Calculated properties

CH3OH adsorbed on Ru(10-15) precovered with 1.8 acac per nm² (1.69 nm² cell, acac: acetylacetonate) was studied in rev-vdW-DF2 (remark: this method missed its lab check on clean surfaces; the clean surface's cell may differ in width), where its change in adsorption energy relative to the clean surface (positive = weaker binding) equals -0.46 eV. Within optB88-vdW//rev-vdW-DF2, MoO₂Br₂ adsorbed on the Mo(321) surface precovered with 12.6 × 10^14 NH/cm² (slab cell with a surface area of 1.11 nm²) (remark: the same calculation in rev-vdW-DF2 missed its lab check on clean surfaces; it may split as it lands; a ligand has nearly left the adsorbed molecule; an adsorbed state may be short-lived) is found to have a change in adsorption energy relative to the clean surface (positive = weaker binding) of 2.70 eV.